{"compound": "Sn3PS4Cl3", "space_group": "R3", "method": "HSE06+D3", "computed electronic band gap [eV]": 3.2}
{"compound": "tetragonal CuFeI4", "space_group": "I-42m", "method": "r2SCAN+rVV10", "crystal density [g cm⁻³]": 5.06, "formation energy ΔEcp relative to the most competing phases [meV atom⁻¹]": 24, "cohesive energy (E_coh) [eV per atom]": 2.77}
{"compound": "rhombohedral CsNa(ClO4)2", "space_group": "R3m", "method": "hybrid DFT (HSE06)", "E_f [eV per atom]": -0.6}
{"compound": "BaSr2Cl6", "space_group": "Immm", "method": "hybrid DFT (HSE06)", "computed electronic band gap [eV]": 6.7}
{"compound": "rhombohedral TaTeI", "space_group": "R3m", "method": "DFT (r2SCAN)", "exfoliation energy per unit area [meV/Å^2]": 8.3}
{"compound": "monoclinic Fe2GeSe5", "space_group": "C2", "system": "transition: Néel", "method": "r2SCAN linear response", "mean-field Néel temperature T_N from linear-response theory [K]": 1254, "Curie-Weiss temperature from linear response [K]": -1224, "linear-response magnon bandwidth W [meV]": 155, "spin-wave speed c from linear-response exchange parameters [km/s]": 74.0}
{"compound": "monoclinic Tl2MnO4", "space_group": "C2/m", "method": "r2SCAN+rVV10", "E_f [eV per atom]": -1.2}
{"compound": "tetragonal Tl2CdSnTe4", "space_group": "I-42m", "method": "r2SCAN+rVV10", "shear modulus of elasticity [GPa]": 15, "E [GPa]": 38}
{"compound": "orthorhombic La2YMn3P3O3", "space_group": "Pmmn", "system": "gap: own, wavelength: 589, thickness: 500", "method": "r2SCAN with independent particles and r2SCAN's gap", "polarization anisotropy of the absorption onset [eV]": 0.20, "α at λ = 589 nm [per μm]": 26.12, "maximum theoretical power conversion efficiency (PCE) of a solar absorber layer 500 nm thick [%]": 21.1, "electronic contribution to the relative permittivity at the independent-particle level": 9.63}
{"compound": "rhombohedral Ba2LaSb4", "space_group": "R-3m", "method": "DFT (r2SCAN)", "crystal density [g cm⁻³]": 5.53, "formation energy ΔEcp relative to the most competing phases [meV atom⁻¹]": 130, "cohesive energy (E_coh) [eV per atom]": 3.66, "density of states at the Fermi energy [per eV per atom]": 0.85}
{"compound": "Cs2CN2", "space_group": "C2/m", "method": "DFT (PBE)", "mean atomic volume [Å^3/atom]": 25}
{"compound": "monoclinic KLiNi2O4", "space_group": "C2/m", "method": "DFT (r2SCAN)", "remark": "the magnetic order is undecided", "net magnetization [μ_B/atom]": 0.2}